First-principles data

A Si–Cl defect pair (Si$_\text{Al}$–Cl$_\text{O}$) in corundum (aluminium oxide) (charge +1, spin 1/2, about C1 symmetry, nucleus: O with 3 Al at 1.81 to 1.92 Å, 2.46 Å from the atom with the most spin) was studied in HSE (remark: this charge is never the stable one), where its p contribution to the site's PAW-sphere spin magnetisation equals 0.036 electrons.

A W–S defect pair (W$_\text{Hf}$–S$_\text{O}$) in monoclinic hafnium dioxide (charge -1, spin 3/2, on the O site with 3 Hf at a mean 2.08 Å, about C1 symmetry, nucleus: O with 3 Hf at 2.04 to 2.11 Å, 3.0 Å from the atom with the most spin) was studied in HSE, where its p contribution to the site's PAW-sphere spin magnetisation equals 0.016 electrons.